{"formula": "CaI2", "sg": "R-3m", "case": "Te substituting for I, 1 in 24", "xc": "LDA", "total magnetic moment per cell [μB]": 1}
{"formula": "calcite-type FeBO3", "sg": "R-3c", "case": "neutral Fe vacancy, 40-atom cell", "xc": "PBEsol", "total magnetic moment per cell [μB]": 1.998, "maximum atom-resolved spin moment [μB]": 3.790}
{"formula": "La2Cl5At", "sg": "Pm", "case": "neutral At vacancy, 32-atom cell", "xc": "PBEsol", "total magnetic moment per cell [μB]": 1, "maximum atom-resolved spin moment [μB]": 0.150}
{"formula": "KTaO3", "sg": "Pm-3m", "case": "Ti substituting for K, 1 in 8", "xc": "r2SCAN", "remark": "doubtful: the moment doesn't fit the electron count, so bands are partly filled on this k-mesh", "total magnetic moment per cell [μB]": 1.897, "maximum atom-resolved spin moment [μB]": 1.426}
{"formula": "ordered RbSr0.5Ca0.5As", "sg": "P-4m2", "case": "neutral Sr vacancy, simulation box of 24 atoms", "xc": "PBEsol", "total magnetic moment per cell [μB]": 1.998, "maximum atom-resolved spin moment [μB]": 0.135}
{"formula": "Cu2O", "sg": "Pn-3m", "case": "Ge substituting for Cu, 6.25% Ge", "xc": "mBEEF", "remark": "doubtful", "total magnetic moment per cell [μB]": 0.358, "maximum atom-resolved spin moment [μB]": 0.062}
{"formula": "wolframite-type MgWO4", "sg": "P2/c", "case": "Mn substituting for Mg, 1 in 4", "xc": "PBEsol", "total magnetic moment per cell [μB]": 5}
{"formula": "MgAu2F8", "sg": "P2_1/c", "case": "Bi dopant on a Mg site, 1 of 4 replaced", "xc": "r2SCAN", "total magnetic moment per cell [μB]": 1, "maximum atom-resolved spin moment [μB]": 0.616}
{"formula": "Cd3Zn4O7", "sg": "Cm", "case": "neutral Cd vacancy (site 1 of 3), simulation box of 28 atoms", "xc": "r2SCAN+D3(BJ)-ATM", "total magnetic moment per cell [μB]": 1.982, "maximum atom-resolved spin moment [μB]": 0.435}
{"formula": "RbK2SbBr6", "sg": "R3", "case": "O dopant on a Br site (site 2 of 2), 1 of 18 replaced", "xc": "PBEsol", "total magnetic moment per cell [μB]": 1, "maximum atom-resolved spin moment [μB]": 0.183}
{"formula": "zinc-blende MgSe", "case": "Rh dopant on a Mg site, 3.7% Rh-doped", "xc": "LDA", "total magnetic moment per cell [μB]": 2.999, "maximum atom-resolved spin moment [μB]": 1.682}
{"formula": "BaTlO6I", "sg": "P312", "case": "N dopant on an O site, 1 of 18 replaced", "xc": "PBEsol", "total magnetic moment per cell [μB]": 1, "maximum atom-resolved spin moment [μB]": 0.692}
{"formula": "ordered Cd0.25Zn0.75S0.75Te0.25", "sg": "Cm", "case": "P dopant on a S site (site 3 of 3), 1 of 12 replaced", "xc": "r2SCAN", "remark": "doubtful", "total magnetic moment per cell [μB]": 0.126, "maximum atom-resolved spin moment [μB]": 0.071}
{"formula": "AgCrTiS4", "sg": "I212121", "case": "Bi substituting for Ti, 1 in 4", "xc": "revTPSS", "remark": "doubtful: the moment doesn't fit the electron count, so bands are partly filled on this k-mesh", "total magnetic moment per cell [μB]": 11.11, "maximum atom-resolved spin moment [μB]": 2.826}
{"formula": "MgZn5O6", "sg": "Pm", "case": "Ag substituting for Zn (site 3 of 5), 1 in 10", "xc": "SCAN+rVV10", "total magnetic moment per cell [μB]": 1, "maximum atom-resolved spin moment [μB]": 0.307}
{"formula": "Ni2GeO4", "sg": "I4_1/amd", "case": "Fe dopant on a Ni site, 1 of 8 replaced", "xc": "PBEsol", "total magnetic moment per cell [μB]": 18, "maximum atom-resolved spin moment [μB]": 3.687}
{"formula": "Mg3V2O8", "sg": "Cmce", "case": "Au dopant on a vanadium site, 1 of 4 replaced", "xc": "PBEsol+U", "remark": "doubtful: the moment doesn't fit the electron count, so bands are partly filled on this k-mesh", "total magnetic moment per cell [μB]": 1.499, "maximum atom-resolved spin moment [μB]": 0.381}
{"formula": "ordered Ga0.5Al0.5P0.5As0.5", "sg": "P3m1", "case": "neutral Al-on-P antisite, simulation box of 36 atoms", "xc": "PBEsol", "remark": "doubtful: two programs disagree under PBEsol", "total magnetic moment per cell [μB]": 0.236}
{"formula": "CuAlS2", "sg": "P-4m2", "case": "Co dopant on a Cu site, 1 of 16 replaced", "xc": "PBEsol+SOC", "total magnetic moment per cell [μB]": 1.998, "maximum atom-resolved spin moment [μB]": 1.633, "maximum on-site orbital magnetic moment (absolute value) [μB]": 0.019}
{"formula": "In5GaP2As4", "sg": "P3m1", "case": "neutral As vacancy (site 2 of 4), 48-atom cell", "xc": "r2SCAN", "remark": "doubtful", "total magnetic moment per cell [μB]": 0.333, "maximum atom-resolved spin moment [μB]": 0.030}
{"formula": "HNiOF", "sg": "R3m", "case": "neutral O vacancy, 28-atom cell", "xc": "LDA+U", "total magnetic moment per cell [μB]": 14, "maximum atom-resolved spin moment [μB]": 1.744}
{"formula": "ordered Rb0.5K0.5MgBi", "sg": "P4mm", "case": "neutral Mg vacancy, simulation box of 24 atoms", "xc": "PBEsol", "remark": "doubtful", "total magnetic moment per cell [μB]": 0.222, "maximum atom-resolved spin moment [μB]": 0.029}
{"formula": "KMgH9C2O10", "sg": "P-1", "case": "neutral H vacancy (site 4 of 5), simulation box of 46 atoms", "xc": "PBEsol", "total magnetic moment per cell [μB]": 1, "maximum atom-resolved spin moment [μB]": 0.285}
{"formula": "hexagonal delafossite YCuO2", "case": "Pb dopant on an Y site, 1 of 8 replaced", "xc": "LDA", "remark": "doubtful", "total magnetic moment per cell [μB]": 0.114, "maximum atom-resolved spin moment [μB]": 0.022}
{"formula": "SrBi2HfO6", "sg": "R3", "case": "neutral Li interstitial, 30-atom cell", "xc": "r2SCAN", "total magnetic moment per cell [μB]": 1.001, "maximum atom-resolved spin moment [μB]": 0.389}
{"formula": "SrMn2Sb2", "sg": "P-3m1", "case": "S dopant on a Sb site, 1 of 12 replaced", "xc": "PBEsol", "remark": "doubtful", "total magnetic moment per cell [μB]": 0.098, "maximum atom-resolved spin moment [μB]": 3.741}
{"formula": "hexagonal Co3N", "case": "S dopant on a N site, 1 of 6 replaced", "xc": "HSEsol", "total magnetic moment per cell [μB]": 35.07, "maximum atom-resolved spin moment [μB]": 2.077}
{"formula": "KPO2H2", "sg": "C2/c", "case": "Si dopant on a P site, 1 of 4 replaced", "xc": "LDA", "total magnetic moment per cell [μB]": 1, "maximum atom-resolved spin moment [μB]": 0.189}
{"formula": "MnPd12Au3", "sg": "P4/mmm", "case": "neutral Au vacancy (site 2 of 2), simulation box of 32 atoms", "xc": "r2SCAN+rVV10", "remark": "doubtful", "total magnetic moment per cell [μB]": 12.94}
{"formula": "α-PbO2", "sg": "Pbcn", "case": "Sc dopant on a Pb site, 1 of 8 replaced", "xc": "r2SCAN+rVV10", "total magnetic moment per cell [μB]": 1, "maximum atom-resolved spin moment [μB]": 0.476}
{"formula": "NaLiZnTe2", "sg": "P3m1", "case": "Hg dopant on a Na site, 1 of 9 replaced", "xc": "vdW-DF2", "remark": "doubtful", "total magnetic moment per cell [μB]": 0.456, "maximum atom-resolved spin moment [μB]": 0.104}
{"formula": "MoBiF6", "sg": "R-3", "case": "neutral Bi-on-Mo antisite, simulation box of 32 atoms", "xc": "r2SCAN", "total magnetic moment per cell [μB]": 9, "maximum atom-resolved spin moment [μB]": 1.974}